LAK on r²SCAN geometries gives a Zn atom (bonded to 4 O; 3.63 Å from the defect) at an O vacancy (charge 0; the missing O was bonded to 3 In and 1 Ga; nearest metals In at 2.2 Å, Ga at 2.2 Å, In at 2.4 Å, In at 2.8 Å and In at 3.0 Å) in amorphous InGaZnO4 of low density (5.53 g/cm³) (remark: such values missed their lab check; a learned potential made the glass) a ⁶⁷Zn C_Q of 27.1 MHz.
r2SCAN gives a Zn atom (bonded to 4 O at 1.89 to 2.05 Å) (the lower in coupling of 2 such) in amorphous In-Ga-Zn oxide (In:Ga:Zn = 3:2:1) (defect-free, quenched sample 2) (remark: such values missed their lab check; a learned potential made the glass) a ⁶⁷Zn C_Q of -26.9 MHz and an asymmetry parameter of the nuclear quadrupole interaction of 0.83.
r2SCAN gives a Zn atom (bonded to 4 O and 1 H; to 5 O without the defect; 1.95 Å from the defect) at an O vacancy holding one H (charge +1; as H on metal; the missing O was bonded to 1 In, 1 Ga and 1 Zn; nearest metals In at 1.8 Å, Zn at 2.5 Å, Ga at 2.6 Å, In at 3.2 Å and Zn at 3.4 Å) in amorphous InGaZnO_x (In/Ga/Zn molar ratio 1/1/4) (remark: such values missed their lab check; a learned potential made the glass) a ⁶⁷Zn C_Q of -14.8 MHz and an asymmetry parameter of the nuclear quadrupole interaction of 0.89.
r2SCAN gives a Zn atom (bonded to 4 O at 1.94 to 2.05 Å) in amorphous In-Ga-Zn oxide (In:Ga:Zn = 2:1:1) (defect-free, quenched sample 3) (remark: such values missed their lab check; a learned potential made the glass) a ⁶⁷Zn C_Q of 22.1 MHz and an asymmetry parameter of the nuclear quadrupole interaction of 0.50.
r²SCAN with semicore states gives a Zn atom (bonded to 4 O at 1.93 to 2.02 Å) (the lower in coupling of 2 such) in a-InZnO (In:Zn = 1:3) (defect-free, quenched sample 1) (remark: such values missed their lab check; a learned potential made the glass) a ⁶⁷Zn C_Q of -10.3 MHz.
HSE06 on r²SCAN geometries gives a Zn atom (bonded to 4 O at 1.90 to 2.10 Å) in a-InZnO (In:Zn = 1:2) (defect-free, quenched sample 2) (remark: such values missed their lab check; a learned potential made the glass) a ⁶⁷Zn C_Q of -18.4 MHz.
HSE06 on r²SCAN geometries predicts that a Zn atom (bonded to 4 O at 1.92 to 2.09 Å) in amorphous InGaZnO_x (In/Ga/Zn molar ratio 1/1/2) (defect-free, quenched sample 3) (remark: such values missed their lab check; a learned potential made the glass) has a ⁶⁷Zn C_Q of 28.5 MHz.
r2SCAN predicts that a Zn atom (bonded to 4 O; 3.61 Å from the defect) at interstitial H (charge -1; as a hydroxyl; nearest metals Ga at 2.3 Å, Zn at 2.5 Å, Zn at 2.8 Å, Zn at 2.9 Å and Zn at 3.0 Å) in a-GaZnO (Ga:Zn = 1:1) (remark: such values missed their lab check; a learned potential made the glass; metals trap two of the electrons, and in HSE06 such forms are almost never as stable as charge +1; includes a lasting rearrangement of the glass) has a ⁶⁷Zn C_Q of 16.0 MHz and an asymmetry parameter of the nuclear quadrupole interaction of 0.58.